At the RPBE//r2SCAN+rVV10 level, the reaction O-H* + TaCl5 → O-TaCl4* + HCl (first ligand exchange) on hydroxylated α-cristobalite SiO₂(101) with 4.9 single silanols per nm² (1.63 nm² cell) (remark: not checked against measurements) shows an adsorption energy prior to reaction, negative for binding of 0.19 eV, an energy of the separated products relative to the separated reactants of 0.04 eV, a best-site reaction energy including product desorption, from separated reactants to separated products (best of the sites found) of 0.38 eV, a reaction energy ΔE, separated reactants → adsorbed products (before desorption) of 0.30 eV and an energy of desorption of the gaseous product of -0.27 eV.

At the HSE06-D3(BJ)//r2SCAN+rVV10 level, the reaction Si3H8(g) → Si2H5* + SiH3* (dissociative adsorption) at neighbouring atoms of two dimers in one row (bare Si and bare Si) on otherwise H-covered Si(001)-2×1 (2.36 nm² cell) (remark: not checked against measurements) shows an adsorption energy prior to reaction, negative for binding of -0.77 eV and an energy of the product relative to the separated reactants of -3.12 eV.